Simulation summary

Cd displaced from its lattice site in GaP at −2% strain by PBEsol with the dimer method => energy barrier to the displaced atom's return 0.423 eV
PbBi2O6 (P-31m) by r2SCAN meta-GGA => calculated density 8.30 g/cm³, energy relative to competing phases 73 meV per atom, cohesion energy 3.70 eV per atom
NbYN2Br2 (P2/c, No. 13) by HSE06 hybrid DFT => calculated minimum direct band gap 2.86 eV
Ni2B (dinickel boride) (I4/mcm, No. 140), (112) slab, NSP calculation by r²SCAN+rVV10 => specific surface energy 2.87 J/m²
SiHF(CN)2 by our DFT code (PBE-D3) => E_latt 145 kJ mol⁻¹, volume occupied by one mole 54.5 cm³/mol, calculated density 1.84 g/cm³
VNaTeO6 (R3, No. 146) by r²SCAN+U => formation energy -1.67 eV per atom
IrRu3Ca2Si4 (P4_2/mcm, No. 132) by r2SCAN meta-GGA => magnetic moment per atom 0.00 μ_B/atom
Ni2Sc2Cl (R-3m, No. 166) by r2SCAN meta-GGA => calculated density 4.42 g/cm³, cohesion energy 4.54 eV per atom, DOS at the Fermi level 0.939 per eV per atom
CuAlO2 with 50% CuGaO2, doped with 10^19.9 cm⁻³ Mg, grown at 700 °C with anion share 0.6 and copper share 1 and 10^−2 bar of hydrogen, annealed at 600 °C by our DFT code (r²SCAN) (remark: hydrogen from H2 or its compound with the anion, whichever gives it the lower chemical potential; in holes, at the solubility limit) => log₁₀(doping limit/cm⁻³) 20.98
zircon-type dysprosium orthoarsenate by HSE06 hybrid DFT (remark: 4f levels left out) => calculated E_gap 6.08 eV
Ca in 250 nm of Ga18In18N36, doped to 1e18 cm⁻³ by HSE06 multiphonon and radiative capture in SRH statistics => log10 of the Shockley–Read–Hall lifetime -8.60 s
C_B(0,0)–C_N(1,1)–O_N(2,0)–Be_B(2,1) defect complex in hBN by r²SCAN Berry phase and orbital centroids => permanent dipole difference of the optical transition 16.6 D
Cu4KSb2 (R-3m, No. 166) by r2SCAN meta-GGA => average volume per atom 20.6 Å³ per atom
Cu2Ca3Si2 (Immm, No. 71), (001) slab by r2SCAN meta-GGA => specific surface energy 0.57 J/m²
Tb2Co2Al (Immm) by r2SCAN meta-GGA (remark: 4f moments left out) => magnetic moment per atom 0.00 μ_B/atom
P- and S-doped ZnTe (N_P = 10^17.5 cm⁻³, N_S = 10^17.5 cm⁻³, T_growth = 700 °C, anion share = 0.2) by VASP (PBEsol) (remark: an upper limit) => log10 of the compensating charge concentration in cm⁻³ 12
HgCuBa2O5 (P4/mmm, No. 123) by r2SCAN meta-GGA => magnetic moment per atom 0.00 μ_B/atom
monoclinic ScOF (P21/c) by HSE06+D3 => calculated E_gap 6.48 eV
4H-SiC, doped with 10^18.4 cm⁻³ Al and 10^20 cm⁻³ As, grown at 2050 °C with anion share 1 and 10^−1 bar of hydrogen, annealed at 2050 °C by our DFT code (r²SCAN) (remark: hydrogen from H2 or its compound with the anion, whichever gives it the lower chemical potential; an upper limit) => base-10 logarithm of the hole concentration per cm³ 0.0000
Ac6O10 (P-1, No. 2) by r2SCAN meta-GGA => magnetic moment per atom 0.00 μ_B/atom
Pt3TcB (P3m1, No. 156) by r2SCAN meta-GGA => formation energy -0.12 eV per atom
Pt2BaRaP2 (P2_1, No. 4), (100) slab by r2SCAN meta-GGA => specific surface energy 0.68 J/m²
Tl2BeCl4 (Pnma) by a fit to the RPA's screening (on r²SCAN's bands) => screening parameter 1.22 Å⁻¹
Al6ThSmSr (P6mm, No. 183) by r2SCAN meta-GGA (remark: 4f levels left out) => calculated E_gap 0.00 eV
VPbO3Cl (P2_1/c, No. 14), (100) slab by r²SCAN+rVV10 => depth of the valence band maximum below the vacuum level in semilocal DFT 7.64 eV, CBM depth below vacuum (semi-local functional) 5.65 eV
KLi3SiO4 (P1), interstitial O by r2SCAN meta-GGA => interstitial oxygen binding energy -0.46 eV, effective volume of one added oxygen atom 24.4 Å^3, change in total cell magnetisation on addition of one oxygen atom 0.00 Bohr magnetons
Si: the Si(001) surface with 1 C, 2 F and 1 H added, and 1 Si removed, structure 02d712 by r2SCAN meta-GGA => E_rel (start = 0) -7.81 eV
W2O5Cl2 (C2/m, No. 12) by r²SCAN+D4 => formation energy -1.98 eV per atom
ThNi2Si2 (I4/mmm), (112) surface, no spin by DFT (PBE) => specific surface energy 1.66 J/m²
RuBaP (P4/nmm, No. 129), (001) slab by r²SCAN+rVV10 => specific surface energy 0.38 J/m²
CdCl2 (cadmium dichloride) (P-3m1, No. 164) by r²SCAN+D4 => magnetic moment per atom 0.00 μ_B/atom
LiSb2Te4 (R3m, No. 160) by r2SCAN meta-GGA => formation energy -0.21 eV per atom